Within transition-state theory on optB88-vdW//r2SCAN+rVV10, MoOCl4 adsorbed on a full inhibitor layer of butylphosphonic acid (bound by BuPO3H2 + OH* → PC4H10O3* + H2O; 3.4 per nm²) on amorphous SiO2 with 4.1 OH per nm² (1.45 nm² cell) (remark: not checked against measurements; one patch of a glass that a learned potential made; the slab has a lower form; with estimated vibrations) is found to have a Arrhenius activation energy of molecular desorption (400 °C) of 0.76 eV, a log10 of the rate constant of molecular desorption in s⁻¹ (250 °C) of 9.2, a log10 of the rate constant of molecular desorption in s⁻¹ (400 °C) of 10.9 and a log10 of the rate constant of molecular desorption in s⁻¹ (550 °C) of 11.9.